When the (100) surface of BiCo2BP2O10 (P21/m) (ending in B (out of BO2) over 2 O, 2 O (out of BO2) and O) is calculated with r2SCAN+U, the outward relaxation of surface B atoms relative to the slab center is -0.45 Å.
When S_F in CaF2 (#225) is calculated with r2SCAN with HSE06 band edges (remark: further charges may be stable), the triple donor level (3+/2+) above Ev is 2.24 eV, the triple donor level (3+/2+) below Ec is 7.21 eV, the double donor level (2+/+) above Ev is 2.59 eV, the double donor level (2+/+) below Ec is 6.86 eV, the donor level (+/0) above Ev is 3.64 eV and the donor level (+/0) below Ec is 5.81 eV.
When Dy_Ba in Ba2O16Zr7 (#148) (defect formation energy minimized over growth conditions) is calculated with r2SCAN with HSE06 band edges, the ΔHf (EF = E_VBM + Eg/2) is -1.83 eV.
When interstitial S in MgCd4S5 (R3m) is calculated with HSE, the donor level (+/0) above Ev is 0.16 eV and the donor level (+/0) below Ec is 2.23 eV.